LDA predicts that Al4NAs2Sb in I-4 (remark: doubtful: it includes the strain energy of another functional's geometry) has a formation energy of -0.50 eV/atom.